crystal, symmetry, case, theory, average high-frequency dielectric constant, long-wavelength index of refraction (isotropic average), Δn (ne − no)
NaAu₃ZrSe₄, P-43m, -, HLE16, 5.590, 2.364, 0.000
YOBr, P4/nmm, using the LaOBr cell parameters, DFT-LDA, 4.443, 2.108, -0.137